Simulation summary

Crystal & Space group & System & Functional & Remark & Result \\
\hline
an extra Pt atom in hydrogenated amorphous silicon carbonitride (SiCN:H) with 39% H & - & charge -1, Fermi level at mid-gap, mean over cells' lowest sites & r2SCAN meta-GGA & not checked against measurements; the glass is a bond-switching model & heat of solution relative to bulk Pt 1.64 eV; solution energy relative to an isolated Pt atom -4.02 eV \\
Ta$_{5}$N$_{6}$ & P6$_{3}$/mcm, No. 193 & interstitial Fe atom (Fe$_{\mathrm{i}}$) & r2SCAN meta-GGA & not checked against measurements; the ideal crystal is unstable in this method & heat of solution of Fe from bulk iron 2.32 eV \\
TaSi2 & P6222 & interstitial Ga & PBEsol on r2SCAN geometries & not checked against measurements; it pushes an atom of Si off its site & heat of solution of Ga from bulk gallium 4.39 eV \\
IrO$_{2}$ & P4$_{2}$/mnm, No. 136 & O-site Pt (PtO), rich limits set by the pure elements or spontaneous vacancies, ignoring other compounds & RPBE on r2SCAN geometries & not checked against measurements & Pt impurity formation energy in the Ir-rich limit, referenced to bulk Pt 5.05 eV; Pt impurity formation energy in the O-rich limit, referenced to bulk Pt 5.96 eV \\
interstitial Ni atom in phosphosilicate glass with P/Si ratio 1/8 & - & charge 0, mean over cells' lowest sites & HSE06 on r2SCAN geometries & not checked against measurements; the glass is a bond-switching model & solution energy relative to an isolated Ni atom -1.49 eV \\
AuAl$_{2}$ & Fm$\bar{3}$m, No. 225 & Au-site Na (NaAu) & optB86b-vdW on r2SCAN geometries & not checked against measurements & Na impurity formation energy, referenced to bulk Na and bulk Au 4.23 eV \\
NiSi$_{2}$ & Fm$\bar{3}$m, No. 225 & F bound to the Ni vacancy, F next to 2 Si, one Si atom moved from its own site to a site of Ni, including the vacancy's formation, F taken from HF with release of H2, removed Ni referred to the pure element & r2SCAN+rVV10 on rescaled r2SCAN geometries & not checked against measurements & heat of solution without zero-point correction 4.10 eV; solution energy including r2SCAN zero-point energy 4.04 eV \\
amorphous La$_{2}$Si$_{2}$O$_{7}$ with one added Ni atom & - & charge +3, Fermi level at mid-gap, mean over cells' lowest sites & r2SCAN meta-GGA & not checked against measurements; a learned potential made the glass; the glass settled further in some cells & heat of solution relative to bulk Ni 3.05 eV; solution energy relative to an isolated Ni atom -1.54 eV \\
NbC & Fm$\bar{3}$m, No. 225 & Nb-site Na (NaNb) & optB86b-vdW on r2SCAN geometries & not checked against measurements & Na impurity formation energy, referenced to bulk Na and bulk Nb 3.75 eV \\
Au & Fm$\bar{3}$m, No. 225 & substitutional Ti (TiAu) & r2SCAN meta-GGA & not checked against measurements & heat of solution of Ti from bulk titanium -1.05 eV \\
V$_{2}$AlC & P6$_{3}$/mmc, No. 194 & interstitial Pt atom (Pt$_{\mathrm{i}}$) & PBEsol on r2SCAN geometries & not checked against measurements & heat of solution of Pt from bulk platinum 1.78 eV \\
interstitial Ag atom in phosphosilicate glass with P/Si ratio 1/8 & - & charge +1, Fermi level at mid-gap, mean over cells' lowest sites & HSE06 on r2SCAN geometries & not checked against measurements; the glass is a bond-switching model & solution energy relative to an isolated Ag atom -1.46 eV \\